Simulation summary

| Compound | Symmetry | System | Theory | Result |
|---|---|---|---|---|
| RaAl2Br6 | R3 | - | rVV10 | lowest ω_opt(Γ) (< 0 if imaginary) 23.13 cm-1 |
| K2AuBr2Cl2 | Cmmm | -1.5% biaxial strain in the (001) plane | vdW-DF3-opt1 | calculated E_gap 0.0 eV |
| PtLi2In | P4/mmm | - | GGA-PBEsol | elastic stiffness constant C13 49.46 GPa; elastic stiffness constant C33 62.06 GPa; elastic stiffness constant C44 42.07 GPa; polarization-averaged intraband plasma energy 6.871 eV; ab-plane unscreened plasma frequency 7.276 eV; unscreened plasma frequency along c 5.979 eV |
| rhombohedral Ba2LaTaO6 | R-3 | - | r²SCAN | ΔHf -3.4 eV atom⁻¹ |
| rhombohedral CdLuAsS | R3m | - | GGA-PBEsol | bulk modulus B0 52 GPa |
| orthorhombic HfSnGe2O8 | Cmmm | - | PET-MAD-S 1.6 (machine-learned potential) | atomic volume 11 Å3/atom |
| orthorhombic Ti3WN2 | Imma | - | HSE12+SOC | atomic volume 12 Å3/atom |
| tetragonal LiLa2CuO2S2 | P-4m2 | +0.8% equibiaxial strain in (100) | r²SCAN | static εr 19 |